HP-Bi₂O₃, Ge_Bi (3-fold site), 1 in 16; HSE06 hybrid DFT (remark: doubtful: the cell isn't fully relaxed); computed widest gap near the Fermi level: 1.978 eV; computed gap between filled and empty levels: 1.978 eV; net spin moment of the cell: 1 μB; largest spin moment on one atom: 0.136 μB [observed: Bi2O3 (phase not stated): band gap = 2.8 eV (n-type)]